DFT results

When Al2CoNi2Ta (Amm2, orthorhombic) is calculated with AM05, the average volume per atom is 13 Å^3/atom.
When Ba2O6RuTa (P4/mmm, tetragonal) is calculated with PET-OMat-S (machine-learned potential), the average volume per atom is 14 Å^3/atom.
We ran PBE on C2SiTi (R3m, rhombohedral) and found that its average volume per atom is 12 Å^3/atom.
When FePV (F-43m, cubic) is calculated with SCAN, the average volume per atom is 12 Å^3/atom.
We ran PBEsol on C3GeSi4 (Cm, monoclinic) and found that its average volume per atom is 12 Å^3/atom.
We ran PET-MAD-S 1.6 (machine-learned potential) on InGaPAs (R3m) (+0.75% biaxial strain in the (0001) plane) and found that its average volume per atom is 25 Å^3/atom.
When BaCaO6Zr2 (P4/mmm, tetragonal) is calculated with PBEsol, the average volume per atom is 14 Å^3/atom.
When CN2Ti2V (C2/m, monoclinic) is calculated with LDA, the average volume per atom is 9 Å^3/atom.
When O6PbSrTi2 (P4/mmm, tetragonal) is calculated with PET-MAD-S 1.6 (machine-learned potential), the average volume per atom is 12 Å^3/atom.
We ran PET-OMAD-S (machine-learned potential) on AsGa2In2P3 (Pmm2, orthorhombic) (-2% uniaxial strain along [100]) and found that its average volume per atom is 23 Å^3/atom.
We ran rev-vdW-DF2 on Fe3SSe2 (P4/nmm, tetragonal) (+1.6% biaxial strain in the (001) plane) and found that its average volume per atom is 18 Å^3/atom.
We ran PET-OMat-S (machine-learned potential) on Cd2STe (R-3m, rhombohedral) and found that its average volume per atom is 25 Å^3/atom.